DFT results

| compound | space group | case | theory | remark | result |
|---|---|---|---|---|---|
| TiAl3-type Pd3In | #139 | under uniaxial strain of +1.5% in the [110] direction | HSE06 | - | lowest zone-center optical phonon frequency (negative if imaginary) 132.8 cm-1 |
| Pb2AlNbO6 | #25 | - | HSE06 | - | unit-cell edge length a 3.911 Å; unit cell dimension b 7.802 Å; cell parameter along the c axis 4.026 Å; crystallographic density D_x 8.520 g/cm³; mean NN distance 2.012 Å |
| Ta2V2GeSi | #99 | - | SevenNet-0 (machine-learned potential) | - | atomic volume 15.1 Å³ per atom |
| V2WMo | #225 | - | r2SCAN | without LO-TO splitting | highest optical phonon frequency at Γ 293 cm-1 |